Simulation summary

crystal & space group & theory & V/N [Å3/atom] \\
\hline
O6PbRb2U & No. 225 & r2SCAN & 15.7 \\
BaGaMg2Ru & No. 123 & r2SCAN & 25.3 \\
Au8Ge & No. 139 & r2SCAN & 17.6 \\
ScPd6Pt & P4/mmm & r2SCAN & 15.3 \\